Crystal	Space group	System	Method	Result
Zr2N2S	P63/mmc	-	r2SCAN meta-GGA	r2SCAN electronic dielectric constant 8.59
monoclinic In2Na4K	C2/m, monoclinic	-	r2SCAN meta-GGA	magnetic moment per atom 0.0 μB per atom
MoZnAl2	I4/mmm	-	r2SCAN meta-GGA	E_form -0.2 eV atom⁻¹
Mn2Pt2Si	I4/mmm	-	r2SCAN meta-GGA	maximum local magnetic moment 3.85 μ_B; magnetisation μ0M 0.00 T; spin polarization ratio at the Fermi energy (absolute value) 0.0 %; energy of the lowest non-ferromagnetic order relative to the ferromagnetic state -346 meV per magnetic atom
rhombohedral ReTa3Hf2	R-3m, rhombohedral	-	r2SCAN+rVV10	mean atomic volume 19 Å^3/atom
monoclinic Cd2CuI5	P21/m, monoclinic	-	HSE06 hybrid DFT	theoretical Eg^dir 2.60 eV
orthorhombic strontium orthostannate	Cmce, orthorhombic	-	r2SCAN meta-GGA	conduction-band density of states effective mass 0.40 m_e; lightest principal electron mass 0.37 m_e; largest principal value of the conduction-band effective mass tensor 0.51 m_e; vertical energy gap from the conduction band edge to the next band up 2.31 eV; valence-band DOS effective mass 7.92 m_e; hole effective mass in the lightest direction 3.65 m_e
trigonal Al2YC2	P-3m1, trigonal	element: Y	PBEsol, harmonic	DFT-PBEsol per-axis ⟨u²⟩^(1/2) of Y at T = 298 K 0.059 angstrom